formula & system & method & remark & result \\
\hline
clean ZrN(100) surface after uptake of 7.2 H atoms/nm² & 0.84 nm² cell & r2SCAN+rVV10 & a rebuilt layer, which a real surface needn't reach; from a provisional projection & mean ICOHP of the intact back bonds to N before the modification (surface Zr bonded to 1 H of the added atoms) -3.69 eV; mean ICOHP of the intact back bonds to N after the modification (surface Zr bonded to 1 H of the added atoms) -3.59 eV \\
initially bare NbN(100), after replacing 7.7 N per nm² by 3 F each & 0.78 nm² cell & r2SCAN+rVV10 & a rebuilt layer, which a real surface needn't reach; from a provisional projection; r2SCAN+rVV10's magnetism here may be an artefact; the slab may be too thin & mean ICOHP of the intact back bonds to N before the modification (surface Nb bonded to 1 F of the added atoms) -3.52 eV; mean ICOHP of the intact back bonds to N after the modification (surface Nb bonded to 1 F of the added atoms) -3.66 eV \\
HF-loaded (8.1 per nm²) GaN(10-10) with one NH₂ bound to each top Ga and one H bound to each top N & 0.99 nm² cell & r2SCAN+rVV10 & from a provisional projection & mean ICOHP of the intact back bonds to N before the modification (surface Ga bonded to 2 F of the added atoms) -5.46 eV; mean ICOHP of the intact back bonds to N after the modification (surface Ga bonded to 2 F of the added atoms) -5.35 eV \\